Calculated properties

With GW (G0W0 from PBE), we obtain for B3 beryllium telluride a calculated smallest direct gap of 4.686 eV. When it is measured, the smallest direct gap is 4.2 eV. With DFT-LDA, we obtain for an isolated sheet of ordered W$_{0.5}$Mo$_{0.5}$S$_{2}$ (under an in-plane biaxial strain of +0.75%) a calculated smallest direct gap of 1.790 eV.